Calculations on one N atom on free-standing monolayer h-BN with a single N vacancy (the relaxed defect's two sides differ, and one is called the upper) with RPBE-D3(0) on r2SCAN+rVV10 geometries (remark: barely checked against measurements) yield an atomic binding energy at the strongest binding site (free-atom reference, exothermic positive) of 12.12 eV, an energy relative to ½ N2 (at its deepest site) of -7.09 eV and an energy relative to an adatom on the pristine sheet (at its deepest site) of -11.71 eV.